Simulation summary

Mn substituting for Ni at the coincidence interface of Si-terminated NiSi2(111) with O-terminated α-quartz SiO2(0001), most stable site, one solute atom per 0.88 nm², matched at 7:4 surface cells, rotated by 19.1°, SiO2 strained by 2.4% and 2.4%
functional: r2SCAN
remark: an idealized interface, with no sites tried inside the SiO2; the partner has distorted
shortest Mn-Si distance from the solute: 2.22 Å
shortest Mn-Ni distance from the solute: 2.56 Å
Bader charge of the Mn solute: -0.04 e
Hirshfeld magnetic moment of the Mn solute: 0.00 μB
Voronoi volume of the Mn solute: 12.2 Å³